Calculated properties

Q: What does HSE06 ΔSCF on r2SCAN+rVV10 geometries give for a surface Si atom (bonded to 3 N, and to N of the adsorbate; 0.2 Å below the adsorbate-free surface's top heavy atom; Si-N 1.63 to 1.78 Å, Si-adsorbate N 1.86 Å) beside intact adsorbed SiH2(NHtBu)2 on bare (0001) β-Si3N4 (adsorbed at a surface density of 0.67 × 10¹⁴ per cm²) (remark: its lab check passed, but had no case like this; the surface is metastable, as it has a lower form; partly dissociated, with a bond stretched by over 18%; at best metastable, as a reacted form is lower)?
A: The Si 2p3/2 BE (vs. E_vac of the adsorbate-free surface, one-point calibration to experiment) is 106.74 eV and the XPS chemical shift of Si 2p3/2 from the substrate component is -0.07 eV.